First-principles data

According to optB86b-vdW, MgPb2SnTe3S [Pm, monoclinic] (remark: doubtful: it includes the strain energy of another functional's geometry) has an energy of mixing from MgPb2SnTe4 and MgPb2SnS4 in the P2/m structure of 26.85 meV/atom.